At the r2SCAN ΔSCF on r2SCAN+rVV10 geometries level, a C atom (in C2F3O2; bonded to 2 O and C) of the adsorbed product of the step OH* + CF3COOH → O2CCF3* + H2O on hydroxylated ($\bar{1}$11) surface of monoclinic HfO$_{2}$ with 2.3 terminal and 2.3 bridging OH groups per nm² (adsorbed at an areal density of 0.76/nm²) (remark: not checked against measurements; the product may have lower forms) shows an initial-state C 1s CLS vs. C with 2 O and one C as nearest neighbors in CF$_{3}$COOH vapor of -0.14 eV.
At the r2SCAN ΔSCF on r2SCAN+rVV10 geometries level, a C atom (bonded to 3 C and Ru; one of 2 alike) of intact adsorbed tricarbonyl(2,3-dimethylbutadiene)ruthenium on bare Ru(0001) (coverage 0.99 per nm²) (remark: not checked against measurements; at best metastable, as a reacted form is lower) shows an initial-state part of the C 1s shift (relative to C bonded to 3 C and Ru in gaseous Ru(dmbd)(CO)3, after adding the adsorbate-free surface's work function) of 0.74 eV.
According to r2SCAN ΔSCF on r2SCAN+rVV10 geometries, a C atom (bonded to 3 H and N; one of 6 alike) of intact adsorbed SiH(NMe2)3 on bare TiN(100) (coverage 0.86 per nm²) (remark: not checked against measurements) has an initial-state part of the C 1s shift (relative to C bonded to 3 H and N in gaseous SiH(NMe2)3, after adding the adsorbate-free surface's work function) of 0.28 eV.
At the r2SCAN ΔSCF on r2SCAN+rVV10 geometries level, a C atom (bonded to H and 2 O) of intact adsorbed HCOOH on OH-terminated amorphous InGaZnO$_{4}$ (6.9 OH nm⁻²) (adsorbed at an areal density of 0.86/nm²) (remark: not checked against measurements; one small patch, and a learned potential made the glass; the surface is metastable, as it has a lower form) shows an initial-state part of the C 1s shift (relative to C bonded to H and 2 O in gaseous HCOOH) of 0.44 eV.
According to r2SCAN ΔSCF on r2SCAN+rVV10 geometries, a C atom (in C2H5S; bonded to 3 H and C) of reacted EtSH (split into C2H5S (on La) and H (on O)) on hydroxylated hexagonal La$_{2}$O$_{3}$(0001) (10.0 OH/nm²) (adsorbed at an areal density of 0.83/nm²) (remark: not checked against measurements; one of several forms of this termination; the surface is metastable, as it has a lower form; other products may be lower) has an initial-state part of the C 1s shift (relative to C bonded to 3 H and C in gaseous EtSH) of -0.82 eV.
At the r2SCAN ΔSCF on r2SCAN+rVV10 geometries level, a C atom (in C5H9N2, which has no bond to the surface; bonded to H and 2 N) of reacted 1,3-dimethylimidazol-2-ylidene (turned into C5H9N2 (with H from the slab, with no bond to the surface)) on Si(100)-(2×1) with every dimer capped by one OH and one H, the OH groups aligned on one side of the row (adsorbed at an areal density of 0.85/nm²) (remark: not checked against measurements; other products may be lower) shows an initial-state part of the C 1s shift (relative to C bonded to 2 N in gaseous IMe) of 3.08 eV.
According to r2SCAN ΔSCF on r2SCAN+rVV10 geometries, a C atom (bonded to 3 H and C) of intact adsorbed BuSH on bare (111)-oriented copper surface (adsorbed at an areal density of 1.14/nm²) (remark: not checked against measurements) has an initial-state part of the C 1s shift (relative to C bonded to 3 H and C in gaseous BuSH, after adding the adsorbate-free surface's work function) of 0.85 eV.
At the r2SCAN ΔSCF level, interstitial C in α-Al2O3 in R-3c (charge +4, atom: C with 4 O at 1.37 to 1.43 Å and 2 Al at 2.18 to 2.24 Å, part of the defect) (remark: such values missed their lab check; metastable, as the same atoms form a lower defect) shows an initial-state contribution to the C 1s core-level shift relative to substitutional C on the Al site in charge state +1 of 1.98 eV.